{"compound": "hexagonal BN", "system": "nitrogen monovacancy (VN), at the measured lattice, charge 0, spin 1/2, about Cs symmetry, nucleus: N with 3 B at 1.44 to 1.45 Å, 3.12 Å from the atom with the most spin", "method": "HSE06", "smallest-magnitude principal value of the ¹⁴N hyperfine tensor [MHz]": 2.48, "intermediate-magnitude principal value of the ¹⁴N hyperfine tensor [MHz]": 2.49, "¹⁴N hyperfine A-tensor eigenvalue with the largest absolute value [MHz]": 4.80, "core-polarization contribution to the ¹⁴N isotropic hyperfine coupling constant [MHz]": -0.61}
{"compound": "a-HfO2 slab with 6.7 surface OH per nm²", "system": "reaction HfCl4 → HfCl3* + Cl* at a full inhibitor layer of iodoethane (bound by EtI → C2H5* + I*; 1.7 per nm²), less one molecule per cell,, 1.19 nm² of surface per supercell", "method": "r2SCAN+rVV10", "remark": "one patch of a glass that a learned potential made", "Hf–O distance of the forming or breaking bond in the activated complex [Å]": 2.09, "shorter active Cl-Hf distance in the transition state [Å]": 2.54, "longer reacting Cl-Hf distance at the transition state [Å]": 3.33}
{"compound": "hexagonal La2O3", "space_group": "P-3m1, No. 164", "system": "manganese on the lanthanum site (MnLa), net spin moment: 3 μB for charge +1, 4 μB for charge 0, metastable defect configuration for charge +1", "method": "r2SCAN", "remark": "one charge is never the lowest (negative U); may be a broken-symmetry spin state; one vibration describes it poorly; such values missed their lab check", "effective phonon energy at charge +1, +1/0 configuration coordinate [meV]": 41, "Huang-Rhys parameter for charge state 0, from the relaxed geometry of charge state +1": 98, "effective phonon energy at charge 0, +1/0 configuration coordinate [meV]": 15, "PL band width W(0 K) for electron capture by the +1 state [eV]": 0.48}
{"compound": "decomposition step of surface-bound cyclic C(CHCH3)CHCHCHCH to cyclic C(CHCH2)CHCHCHCH plus adsorbed H on Ru(0001)", "method": "harmonic transition-state theory on RPBE//rev-vdW-DF2", "log10 of the forward rate constant in s⁻¹ at 200 °C": 6.5, "log10 of the forward rate constant in s⁻¹ at 300 °C": 7.6, "log10 of the forward rate constant in s⁻¹ at 400 °C": 8.4, "log10 of the reverse rate coefficient in s⁻¹ per surface site at 300 °C, for unit coverages of the reacting species": 5.3, "log10 of the probability of reaction per surface impingement from the gas at 300 °C": 0.0}
{"compound": "polar orthorhombic Hf0.5Zr0.5O2 (space group Pca2_1) with 6.25% of the cations replaced by V and 3.12% of the anions replaced by N", "system": "zero stress, one Hf15Zr15V2O62N2 SQS supercell, coherent switching path through the t-phase", "method": "r2SCAN+rVV10", "remark": "this method missed its lab check; real films switch at far lower fields", "forward intrinsic coercive field (maximum-slope estimate from the switching path) [MV/cm]": 11.0, "intrinsic switching field from the maximum slope of the energy path, backward [MV/cm]": 16.0}
{"compound": "gaseous Mo(CO)3(PF3)", "system": "name: tricarbonyl(trifluorophosphine)molybdenum", "method": "ωB97M-V//ωB97X-D3(BJ)", "r_rms of the extra electron's orbital in the relaxed anion [Å]": 2.2}
{"compound": "C on In's site in free-standing monolayer InSe", "method": "HSE06", "remark": "a lower bound, as the guest's own compounds aren't counted; not checked against measurements", "formation energy of the neutral defect under In-rich conditions, with C from graphite [eV]": 5.27, "formation energy of the neutral defect under Se-rich conditions, with C from graphite [eV]": 3.98}
{"compound": "Si3N4 on (001) silicon", "system": "Si atom (bonded to 1 H at 1.50 Å and 3 Si at 2.36 to 2.40 Å; bonded to the added H; 2.4 Å into the Si from the interface) at a Si vacancy with added 2 H (charge +1; spin moment 1 μB; 3.8 Å into the Si from the interface) in a stack", "method": "PBEsol ΔSCF on HSE06 geometries", "remark": "atoms' shifts narrowly missed their lab check; one small model of the interface; the frozen core made Si's shifts 12% too large in test molecules", "Si 2p core-level shift in the initial-state approximation, relative to the average for atoms inside the silicon in the absence of the defect [eV]": 0.01, "total minus initial-state Si 2p binding energy shift, both relative to the interior average of the defect-free Si [eV]": 0.19}